Calculated properties

When MoHf4N4 (I4/m, tetragonal) is calculated with r2SCAN, the shear modulus is 155 GPa and the Young's modulus is 387 GPa.
When SnAlPd4Mn2 (R-3m, rhombohedral) is calculated with r2SCAN, the shear modulus is 45 GPa and the Young's modulus is 123 GPa.